Calculated properties

monoclinic SnZnO2 (space group Pm, monoclinic), neutral interstitial tin (Sn_i), 32-atom cell by r2SCAN meta-GGA (remark: doubtful: the result may have an error that comes from the set-up or the analysis) → maximum displacement of a host atom from its unrelaxed position 1.868 angstrom
ScAgTe2 (space group R3m), neutral Sc-on-Ag antisite, 28-atom cell, from the pure elements by DFT (PBEsol) → formation energy -0.78 eV
orthorhombic Cs2SeS2 (space group Cmc21, orthorhombic), arsenic on the sulfur site (AsS), 1 in 12 by AM05 → calculated ε(lowest unoccupied) − ε(highest occupied) 0.522 eV
tetragonal molybdenum iron boride (space group P4/mbm, tetragonal) by DFT (PBEsol) → DOS near EF (about ±0.4 eV) 0.549 states/eV per atom, DOS spin polarization near EF -25.27 %, largest on-site spin moment 1.605 μB
hexagonal Mg15Sc (space group P-6m2, hexagonal), lithium on the magnesium site (LiMg) (site 3 of 5), 1 in 45 by SCAN+rVV10 → DOS near EF (about ±0.4 eV) 0.465 states/eV per atom
tetragonal CrNiN2 (space group I-42d, tetragonal), neutral vacant chromium site (VCr), 32-atom cell, from the pure elements by AM05 (remark: doubtful: it includes the strain energy of another functional's geometry) → formation energy 3.39 eV
orthorhombic zinc metavanadate (space group Amm2, orthorhombic), neutral zinc-on-vanadium antisite (Zn_V) (7-fold site), 36-atom cell by optPBE-vdW → net spin magnetization integrated over the cell 1 μB, largest on-site spin moment 1.220 μB
rhombohedral Y2GeCl2 (space group R-3m, rhombohedral) by vdW-DF2 → calculated energy gap 0.29 eV